Crystal; Symmetry; Method; Remark; Mixing enthalpy with respect to P21/m BaScCuSe3 and P21/m BaScAgSe3 [meV atom⁻¹]
monoclinic Ba2Sc2CuAgSe6; Pm; AM05+U; doubtful: it includes the strain energy of another functional's geometry; 6.878